Compound & Functional & Remark & Barrier height from the separately adsorbed reactants [eV] \\
\hline
the reaction Al(C2H5)3* + ZrCl4* → Al(C2H5)3Cl* + ZrCl3* on Al-terminated D023-ZrAl3(110) & RPBE//rev-vdW-DF2 & further bonds break past the saddle & 1.43 \\